{"compound": "HgSn2Ge4SiAs2", "space_group": "I-4m2", "method": "r2SCAN", "atomic volume [Å3/atom]": 25.9}
{"compound": "TiRh₂Pt₅BeSi", "space_group": "I4mm, tetragonal", "method": "r2SCAN", "net magnetization [μ_B/atom]": 0.00}